LaRu2Si2N in No. 139, uniaxial [110] strain of -1.5%; optB88-vdW; density of states within about 0.2 eV of the Fermi energy 0.289 states/eV per atom; E_strain 2.194 meV/atom; longitudinal stress in uniaxial tension (+) or compression (−) -2.753 GPa
BiSbAs2 in No. 160, uniaxial [1-100] strain of -0.5%; rVV10 (remark: doubtful); avg. Fermi velocity vF 4.942 10⁵ m/s
MgLuNO in No. 26, lattice fixed to that of MgLaNO; LDA; theoretical energy gap 1.5 eV
NaBeSb in No. 187; LDA; heat of formation -0.1 eV atom⁻¹
Cu3YAl2O6 in No. 12; r²SCAN (remark: doubtful: the cell and its end members may not have kept one structure); CuAlO2–CuYO2 mixing energy (R-3m endmembers as reference) 87.53 meV/atom
K2Li4PSb in No. 25; HISS+SOC; bulk modulus 21 GPa
In2Al3P3Sb2 in R3m; TASK; theoretical energy gap 0.7 eV
Sr3S2Te in No. 164; PBEsol+D3(BJ); mean atomic volume 28 Å3/atom
Zn4IrCu in No. 139; BEEF-vdW; lowest zone-centre optic mode frequency (negative when imaginary) 63.33 cm⁻¹
TaW5Mo2 in No. 139; EAM (force field); arithmetic mean of the Voigt and Reuss shear moduli 134.9 GPa; E_VRH 348.3 GPa; elastic tensor component C11 456.0 GPa; elastic tensor component C12 190.1 GPa; elastic tensor component C13 190.8 GPa; elastic tensor component C33 450.7 GPa
Pb2MgS2Se in No. 164; r²SCAN; heat of formation -0.9 eV atom⁻¹
CuPdSn8 in No. 21; HISS; theoretical energy gap 0.0 eV
HfAu4Al3 in P4/mmm; LDA; mean atomic volume 16 Å3/atom
RuCu5 in No. 65; GGA-PBEsol; density of states within about 0.2 eV of the Fermi energy 0.832 states/eV per atom; arithmetic mean of the Voigt and Reuss shear moduli 56.07 GPa; E_VRH 153.1 GPa; νH 0.366; vL (polycrystal) 5.185 km/s; vt (polycrystal) 2.386 km/s
NiAuAg2 in No. 160; RPA@PBEsol (remark: doubtful: it includes the strain energy of another functional's geometry); heat of formation 0.2 eV atom⁻¹
Mg3Cu2Zn in No. 65, lattice fixed to that of Mg3Au2Zn; AM05; theoretical energy gap 0.0 eV
Tl3ClBr2 in No. 164; MACE-MPA-0 (machine-learned potential); lowest zone-centre optic mode frequency (negative when imaginary) 21.51 cm⁻¹
CoPt3Al4 in No. 146; EAM (force field); maximum phonon frequency at Γ (simulation cell) 323.7 cm⁻¹; PtAl–CoAl mixing energy (P213 endmembers as reference) -12.89 meV/atom
RbYS2 in No. 166, lattice fixed to that of CsYS2; r²SCAN; theoretical Eg^dir 3.308 eV
Rb2CdF4 in No. 139; WC; mean atomic volume 19 Å3/atom
YClBr2 in C2/m, +2.25% biaxial strain in the (001) plane, other dimensions held; HSE06+D3; theoretical Eg^dir 5.455 eV; E_strain 3.784 meV/atom; mean biaxial stress (tension positive) 0.828 GPa
ZrGeO4 in No. 88; HSE (remark: doubtful: it includes the strain energy of another functional's geometry); heat of formation -2.7 eV atom⁻¹
Fe3Rh4Ge in No. 123, pressure: 8 GPa; HSE; theoretical energy gap 0.0 eV
VRuPtPd in No. 47; r²SCAN; heat of formation -0.3 eV atom⁻¹
Ta3C2P in No. 194, lattice fixed to that of Zr3C2P; HSE; density of states within about 0.4 eV of the Fermi energy 0.434 states/eV per atom
KNa2Sb in No. 160; GGA-PBEsol; heat of formation -0.4 eV atom⁻¹
Sr2GeO4 in No. 11, pressure: 6 GPa; WC; mean atomic volume 14 Å3/atom
SiSSe in No. 12, pressure: 2 GPa; HSE06+D3; theoretical energy gap 3.0 eV
CaTiZnGa in No. 216; TPSS; mean atomic volume 19 Å3/atom
Ag3SbS2Te2 in No. 5; r²SCAN; density 5.635 g/cm^3; mean nearest-neighbour distance 2.552 Å; unit-cell parameter a 13.39 Å; cell length b 6.068 Å; c lattice constant 6.152 Å; interaxial angle β in the conventional cell 115.7 deg
ReRh2 in No. 63, +2% biaxial strain in (010), no Poisson relaxation; GGA-PBEsol; theoretical energy gap 0.0 eV
CaMnF6 in No. 148, +1.5% biaxial strain parallel to (0001); optB88-vdW+U+SOC; magnetization M 0.4 Bohr magnetons per atom